{"formula": "α-cristobalite SiO2(101) with a single-silanol density of 4.9 nm⁻²", "case": "band of the antisymmetric Mo-Cl stretch of Cl bonded to Mo (the lower in wavenumber of 2 such; one mode per cell) at the reacting site after the step O-MoCl4* + SiH4 → O-MoHCl3* + SiH3Cl (earlier: MoCl5 binds at O-H and loses Cl as HCl), 1.6 nm² cell", "xc": "GGA-PBEsol", "remark": "not checked against measurements; the product may have lower forms; less sure, as it couples to atoms that were held", "infrared band strength per cell for out-of-plane polarisation [km/mol]": 0.0}
{"formula": "hydrogen-terminated silicon (100)-(2×1) with one hydrogen atom at each end of every dimer", "case": "band of the skeletal bend at N bonded to two C and Si (mixed with the motion of the slab's own bonds; one mode per cell) at the reacting site after the step Si-H* + Hf(NEtMe)4 → Si-NEtMe* + HfH(NEtMe)3, 1.2 nm² cell", "xc": "r2SCAN+rVV10", "remark": "not checked against measurements; the product may have lower forms; less sure, as it couples to atoms that were held", "infrared band strength per cell for out-of-plane polarisation [km/mol]": 0.7}